HgNbSe3 (P21) by r2SCAN+rVV10 => mean atomic volume 25.2 Å³/atom
KAl2TaO6 (C2/m) by r²SCAN => crystal density 5.64 g/cm3, energy above the convex hull of competing phases 40 meV/atom, atomisation energy per atom 6.38 eV per atom